Calculated properties

Crystal & Symmetry & System & Method & Remark & Result & measured \\
\hline
KNaCu2Te2 & P-3m1 & Bi substituting for Te, 1 in 8 & DFT-HSE06 & doubtful & theoretical max. energy gap near E$_F$ 1.174 eV; total magnetization of the cell 0.000 μ_B; largest on-site spin moment 0.000 μ_B & - \\
NaBa$_4$B$_3$N$_6$ & Im-3m, No. 229 & N$_{i}^{0}$, periodic cell with 28 atoms & evGW@r2SCAN & doubtful & theoretical max. energy gap near E$_F$ 2.606 eV & - \\
Pb$_3$SnO$_6$ & R-3, No. 148 & In$_{Pb}$ (site 1 of 2), In doping level: 8.33% & DFT-r2SCAN & - & theoretical max. energy gap near E$_F$ 1.315 eV; theoretical HOMO-LUMO energy gap ΔE$_{HL}$ 0.000 eV & - \\
MgSnAt4 & - & neutral Sn vacancy in a sheet, 36-atom cell & DFT-HSE06 & - & theoretical max. energy gap near E$_F$ 2.324 eV & - \\
ordered Mg$_{0.75}$Hg$_{0.25}$S & Cmmm, No. 65 & - & DD-r2SCANH & - & theoretical max. energy gap near E$_F$ 1.534 eV; theoretical HOMO-LUMO energy gap ΔE$_{HL}$ 1.534 eV & - \\
AlB$_6$N$_7$ & C2, No. 5 & - & MS1 & - & theoretical max. energy gap near E$_F$ 4.604 eV; theoretical HOMO-LUMO energy gap ΔE$_{HL}$ 4.604 eV & - \\
Cd$_2$Hg$_2$SSe$_3$ & Pm, No. 6 & Te$_{Se}$ (site 1 of 3), substitution level 1/12 & HISS & - & theoretical max. energy gap near E$_F$ 0.967 eV; theoretical HOMO-LUMO energy gap ΔE$_{HL}$ 0.967 eV & - \\
NaAgIn$_2$Te$_4$ & I-4, No. 82 & K$_{Na}$, substitution level 1/4 & DFT-HSE06 & - & theoretical max. energy gap near E$_F$ 1.419 eV; theoretical HOMO-LUMO energy gap ΔE$_{HL}$ 1.419 eV & - \\
geikielite (magnesium metatitanate) & - & Br$_{O}$, substitution level 1/24 & r2SCANh & - & theoretical max. energy gap near E$_F$ 2.876 eV; theoretical HOMO-LUMO energy gap ΔE$_{HL}$ 1.704 eV; total magnetization of the cell 1 μ_B; largest on-site spin moment 0.392 μ_B & undoped MgTiO3 (geikielite, R-3): band gap 3.7 eV \\
ordered In$_{0.25}$Ga$_{0.75}$Te & P6$_3$mc, No. 186 & Ge$_{Ga}$ (site 3 of 3), substitution level 1/18 & r2SCAN+D3(BJ) & - & theoretical max. energy gap near E$_F$ 0.231 eV; theoretical HOMO-LUMO energy gap ΔE$_{HL}$ 0.000 eV & - \\
In$_2$Ga$_2$P$_3$As & Fmm2, No. 42 & Al$_{Ga}$, substitution level 1/8 & evGW@r2SCAN & - & theoretical max. energy gap near E$_F$ 1.477 eV; theoretical HOMO-LUMO energy gap ΔE$_{HL}$ 1.477 eV & - \\
scheelite-type yttrium orthovanadate & - & Se$_{O}$, substitution level 1/16 & HSEsol & - & theoretical max. energy gap near E$_F$ 2.415 eV; theoretical HOMO-LUMO energy gap ΔE$_{HL}$ 2.415 eV & undoped YVO4 (I41/amd): band gap 3.5 eV \\